Calculated properties

| Compound | Symmetry | System | Method | Remark | Result |
|---|---|---|---|---|---|
| monoclinic Mn1 Pt1 S4 | No. 10 | freestanding sheet, 2-layer stack | rev-vdW-DF2 | - | largest spin moment on one atom 2.891 μB |
| tetragonal Co1 Fe2 Ni1 | No. 123 | (110)-oriented surface, 6.2 Å thin film | DFT (PBE) | - | work function 4.8 eV |
| orthorhombic ordered Ta0.5Nb0.5P | No. 44 | neutral niobium vacancy (V_Nb), 36-atom supercell, referenced to the pure elements | DFT (PBEsol) | doubtful: it includes the strain energy of another functional's geometry | formation energy 4.9 eV |
| tetragonal Bi2 O2 Se1 | No. 139 | neutral bismuth vacancy (V_Bi), calculated in a cell of 25 atoms | DFT (PBEsol) | - | mean outward shift of the defect site's first shell of neighbours 0.145 Å; largest shift of a host atom 0.147 Å |
| monoclinic Ni3 Sb2 Sn2 | No. 12 | (001)-oriented surface, 5.0 Å thin film | DFT (PBEsol) | doubtful: it includes the strain energy of another functional's geometry | surface energy 0.6 J/m2 |
| orthorhombic Fe1 Mo2 | No. 69 | (001)-oriented surface, 6.4 Å thin film | DFT (PBE) | doubtful | net magnetic moment 0.8 μB/atom |
| 2H-SiC | - | (10-10)-oriented surface, film thickness: 5.3 Å, termination: H | r2SCAN meta-GGA | - | electron affinity 1.4 eV |
| Ge1 Se1 | - | carbon at the germanium position (C_Ge) in a sheet, +0.75% in-plane biaxial strain, 1 in 16 substituted | PET-OMAD-S (machine-learned potential) | - | substitution energy 3.6 eV |